With r2SCAN-D4//ωB97X-D3(BJ), we obtain for the gas-phase ion-pair formation e⁻ + GaCl2(hfac) → GaCl(hfac)⁺ + Cl⁻ + e⁻ (hfac: hexafluoroacetylacetonato) (remark: not checked against measurements) a 0 K thermochemical threshold energy of 8.15 eV.

With PBE0-D3(BJ)//ωB97X-D3(BJ), we obtain for the gas-phase dissociative ionization e⁻ + Ni(OH)(dmamp) → Ni(OH) + dmamp⁺ (rearranged) + 2 e⁻ (dmamp: 1-dimethylamino-2-methyl-2-propoxo) (remark: not checked against measurements) a 0 K thermochemical threshold energy of 9.17 eV.

Calculations on the gas-phase dissociative ionization e⁻ + Mo(C2Me2)(CO)5 → Mo(CO)5⁺ + MeC≡CMe + 2 e⁻ (C2Me2: 2-butyne) with B2GP-PLYP-D3(BJ)//ωB97X-D3(BJ) (remark: not checked against measurements) yield a 0 K thermochemical threshold energy of 9.62 eV.

With PBE0-D3(BJ)//ωB97X-D3(BJ), we obtain for the gas-phase dissociative electron attachment e⁻ + Ta(CH2SiMe3)Cl4 → Ta(CH2SiMe3)Cl3 + Cl⁻ (remark: not checked against measurements) a 0 K thermochemical threshold energy of 0.40 eV.

Calculations on the gas-phase dissociative ionization e⁻ + Te(NH2)(NEt2) → Te(NH2)⁺ + NEt2 + 2 e⁻ with CCSD(T)//ωB97X-D3(BJ) (remark: not checked against measurements; a ground state's spin is unsure) yield a 0 K thermochemical threshold energy of 10.04 eV.

Calculations on the gas-phase dissociative ionization e⁻ + S(OEt)2 → S(OEt)⁺ + OEt + 2 e⁻ with r2SCAN-D4//ωB97X-D3(BJ) (remark: not checked against measurements; a structure keeps a stray imaginary mode) yield a 0 K thermochemical threshold energy of 10.98 eV.

Calculations on the gas-phase dissociative ionization e⁻ + Co(NH2)(cod) → Co(NH2) + cod⁺ + 2 e⁻ (cod: 1,5-cyclooctadiene) with PBE0-D3(BJ)//ωB97X-D3(BJ) (remark: not checked against measurements) yield a 0 K thermochemical threshold energy of 10.41 eV.

With PBE0-D3(BJ)//ωB97X-D3(BJ), we obtain for the gas-phase ion-pair formation e⁻ + Co(acac)(C2H4) → Co(acac)⁻ + C2H4⁺ + e⁻ (acac: acetylacetonato) (remark: not checked against measurements) a 0 K thermochemical threshold energy of 11.53 eV.

Calculations on the gas-phase dissociative ionization e⁻ + SiCl3(OtBu) → SiCl3⁺ + OtBu + 2 e⁻ with CCSD(T)//ωB97X-D3(BJ) (remark: not checked against measurements) yield a 0 K thermochemical threshold energy of 13.04 eV.

With ωB97M-V//ωB97X-D3(BJ), we obtain for the gas-phase dissociative ionization e⁻ + Zn(SMe) → Zn + SMe⁺ (rearranged) + 2 e⁻ (remark: not checked against measurements) a 0 K thermochemical threshold energy of 8.76 eV.

Calculations on the gas-phase dissociative ionization e⁻ + Fe(chd)(CO)3 → Fe(CO)3⁺ + chd + 2 e⁻ (chd: 1,3-cyclohexadiene) with B2GP-PLYP-D3(BJ)//ωB97X-D3(BJ) (remark: not checked against measurements) yield a 0 K thermochemical threshold energy of 11.14 eV.

Calculations on the gas-phase dissociative ionization e⁻ + Co(CO)(NO)(thf) → Co(CO)(thf) + NO⁺ + 2 e⁻ (thf: tetrahydrofuran) with B2GP-PLYP-D3(BJ)//ωB97X-D3(BJ) (remark: not checked against measurements; spin-contaminated; an electronic state is unsure) yield a 0 K thermochemical threshold energy of 10.87 eV.